{"compound": "NbSnS2Se2", "space_group": "P-1", "method": "TM", "calculated band gap Eg [eV]": 0.00}
{"compound": "monoclinic Sc4FeCoSi2Ge2", "space_group": "Cm", "method": "SevenNet-0 (machine-learned potential)", "ΔHf [eV/atom]": -0.85}